SnO (space group R-3m), on the lattice of NiO by DFT (PBEsol) -> mean nearest-neighbour distance 2.060 angstrom, average nearest-neighbor distance at the 6-coordinate Sn site 2.060 angstrom
In5AlAs6 (space group P3m1), -2.25% biaxial strain in the (0001) plane, other dimensions held by DFT-LDA -> mean nearest-neighbour distance 2.529 angstrom, d_min(In–first shell) 2.559 angstrom, distance from indium to the furthest atom in its first coordination sphere 2.598 angstrom
SnGeSeTe (space group R3m, rhombohedral), strained +1.12% in shear between [0001] and [1-100] by DFT (PBE) -> mean nearest-neighbour distance 2.865 angstrom, d_min(Te–first shell) 2.868 angstrom, distance from tellurium to the furthest atom in its first coordination sphere 2.881 angstrom
Rb3NbS4 (space group I-42m, tetragonal), same cell size and shape as Rb3NbSe4 by DFT (PBE) -> mean nearest-neighbour distance 2.746 angstrom, first-shell ⟨d⟩ at the S site 2.307 angstrom
HgCdS2 (space group P3m1, trigonal), same cell size and shape as HgZnS2 by DFT (PBEsol) -> mean nearest-neighbour distance 2.426 angstrom, average nearest-neighbor distance at the 4-coordinate Cd site 2.424 angstrom
WMoS4 (space group R3m, rhombohedral), uniaxially strained by +1.5% along [1-100], zero transverse strain by PBE+D3(BJ) -> mean nearest-neighbour distance 2.405 angstrom, d_min(W–first shell) 2.408 angstrom, distance from tungsten to the furthest atom in its first coordination sphere 2.419 angstrom
Cd3HgZn2Se6 (space group Cm, monoclinic), same cell size and shape as Cd3HgZn2S6 by r2SCAN meta-GGA -> mean nearest-neighbour distance 2.432 angstrom, average nearest-neighbor distance at the 4-coordinate Se site 2.492 angstrom
GaAl2N3 (space group P3m1, trigonal), ε_biax = +1% in the (0001) plane, all other strains zero by DFT (PBE) -> mean nearest-neighbour distance 1.928 angstrom, d_min(N–first shell) 1.917 angstrom, distance from nitrogen to the furthest atom in its first coordination sphere 1.999 angstrom
NbAlBi (space group Cc), on the lattice of NbGaBi by DFT (PBE) -> mean nearest-neighbour distance 2.818 angstrom, average nearest-neighbor distance at the 4-coordinate Al site 2.874 angstrom
MgZn2O3 (space group I-4m2, tetragonal), ε_biax = +1% in the (100) plane, all other strains zero by DFT (PBEsol) -> mean nearest-neighbour distance 1.984 angstrom, d_min(Zn–first shell) 1.988 angstrom, distance from zinc to the furthest atom in its first coordination sphere 1.993 angstrom
FeCoCu (space group P3m1, trigonal), same cell size and shape as FeCoPt by DFT (PBEsol) -> mean nearest-neighbour distance 2.517 angstrom, average nearest-neighbor distance at the 12-coordinate Cu site 2.639 angstrom
MgZn4S3Se2 (space group R3m, rhombohedral), ε_biax = -2.4% in the (0001) plane, all other strains zero by DFT (PBEsol) -> mean nearest-neighbour distance 2.322 angstrom, d_min(Zn–first shell) 2.291 angstrom, distance from zinc to the furthest atom in its first coordination sphere 2.411 angstrom
Ba2SnGeS4, sheet by DFT-LDA -> mean nearest-neighbour distance 2.692 angstrom, thickness between the outermost atoms 8.740 angstrom, unit-cell parameter a 4.116 angstrom, b-axis lattice constant 4.495 angstrom, average nearest-neighbor distance at the 5-coordinate Ba site 3.048 angstrom
Ti4InAlN2 (space group P-6m2, hexagonal), ε_biax = +2.4% in the (11-20) plane, all other strains zero by DFT (PBEsol) -> mean nearest-neighbour distance 2.300 angstrom, d_min(Al–first shell) 2.889 angstrom, distance from aluminum to the furthest atom in its first coordination sphere 3.064 angstrom
AlGaN2 (space group R-3m, rhombohedral), same cell size and shape as ScGaN2 by DFT (PBE) -> mean nearest-neighbour distance 2.184 angstrom, average nearest-neighbor distance at the 6-coordinate Al site 2.166 angstrom
Ni3Sn (space group R-3m, rhombohedral), same cell size and shape as Ni3Fe by DFT (PBE) -> mean nearest-neighbour distance 2.431 angstrom, average nearest-neighbor distance at the 12-coordinate Sn site 2.555 angstrom
NiO, sheet, +1% biaxial strain in its plane by DFT (PBE) -> mean nearest-neighbour distance 1.934 angstrom, thickness between the outermost atoms 0.000 angstrom, d_min(O–first shell) 1.934 angstrom, distance from oxygen to the furthest atom in its first coordination sphere 1.934 angstrom
NbS2, free-standing 2D crystal by DFT (PBE) -> mean nearest-neighbour distance 2.486 angstrom, thickness between the outermost atoms 3.080 angstrom, unit-cell parameter a 3.379 angstrom, average nearest-neighbor distance at the 8-coordinate Nb site 2.709 angstrom
TaWC2 (space group R-3m), +3.6% uniaxial strain along [0001], other dimensions held by DFT (PBE) -> mean nearest-neighbour distance 2.235 angstrom, d_min(Ta–first shell) 2.252 angstrom, distance from tantalum to the furthest atom in its first coordination sphere 2.252 angstrom
CoPt2Ni (space group Pmmm, orthorhombic), ε_biax = +3% in the (100) plane, all other strains zero by DFT (PBEsol) -> mean nearest-neighbour distance 2.666 angstrom, d_min(Ni–first shell) 2.666 angstrom, distance from nickel to the furthest atom in its first coordination sphere 2.748 angstrom
GeInSbTe4, free-standing 2D crystal, same cell size and shape as GeBiSbTe4 by DFT (PBE) -> mean nearest-neighbour distance 2.962 angstrom, thickness between the outermost atoms 10.79 angstrom, average nearest-neighbor distance at the 6-coordinate In site 3.046 angstrom
NiCu4 (space group C2/m, monoclinic), ε_biax = +3% in the (001) plane, all other strains zero by DFT (PBE) -> mean nearest-neighbour distance 2.552 angstrom, d_min(Ni–first shell) 2.546 angstrom, distance from nickel to the furthest atom in its first coordination sphere 2.627 angstrom
Ru2RhCo (space group P2/m, monoclinic), strained +2.25% in shear between [100] and [010] by DFT-LDA -> mean nearest-neighbour distance 2.565 angstrom, d_min(Rh–first shell) 2.565 angstrom, distance from rhodium to the furthest atom in its first coordination sphere 2.616 angstrom
BaMoO3 (space group C2/m, monoclinic), same cell size and shape as BaBiO3 by DFT (PBEsol) -> mean nearest-neighbour distance 2.312 angstrom, average nearest-neighbor distance at the 6-coordinate Mo site 2.173 angstrom
Mg3ZnO4 (space group Cmmm, orthorhombic), ε_biax = +2.4% in the (001) plane, all other strains zero by DFT (PBEsol) -> mean nearest-neighbour distance 2.133 angstrom, d_min(Mg–first shell) 2.120 angstrom, distance from magnesium to the furthest atom in its first coordination sphere 2.163 angstrom
LaLuO3 (space group P3m1, trigonal) by DFT (PBE) (remark: doubtful) -> mean nearest-neighbour distance 2.279 angstrom
orthorhombic perovskite CsPbCl3, same cell size and shape as CsPbBr3 by DFT (PBEsol) -> mean nearest-neighbour distance 2.994 angstrom, first-shell ⟨d⟩ at the Cl site 2.931 angstrom
Ta3Au (space group Pm-3n, cubic), same cell size and shape as V3Au by DFT (PBEsol) -> mean nearest-neighbour distance 2.484 angstrom, average nearest-neighbor distance at the 14-coordinate Ta site 2.804 angstrom
SbBN2 (space group R3m, rhombohedral), same cell size and shape as AlBN2 by r2SCAN meta-GGA -> mean nearest-neighbour distance 1.593 angstrom, average nearest-neighbor distance at the 4-coordinate Sb site 1.976 angstrom
zinc-blende GeC (space group F-43m, cubic), ε_biax = +3% in the (001) plane, all other strains zero by DFT (PBEsol) -> mean nearest-neighbour distance 2.016 angstrom, d_min(Ge–first shell) 2.016 angstrom, distance from germanium to the furthest atom in its first coordination sphere 2.016 angstrom
Sn3SSe2 (space group P-3m1, trigonal), same cell size and shape as Ge3SSe2 by DFT (PBE) -> mean nearest-neighbour distance 2.775 angstrom, average nearest-neighbor distance at the 6-coordinate Sn site 2.790 angstrom
rock-salt TiN (space group Fm-3m), +3.6% biaxial strain in the (001) plane, other dimensions held by DFT (PBE) -> mean nearest-neighbour distance 2.125 angstrom, d_min(Ti–first shell) 2.125 angstrom, distance from titanium to the furthest atom in its first coordination sphere 2.201 angstrom